Computed values

formula; space group; system; functional; remark; energy of CH4's fragments side by side by a learned potential, which relaxed the structures [eV]
hexagonal Hf3Ti5V; P-62m, #189; (10-10) slab; PET-MAD, on structures that it relaxed and DFT didn't; on (10−10), next to Hf and Ti; -1.85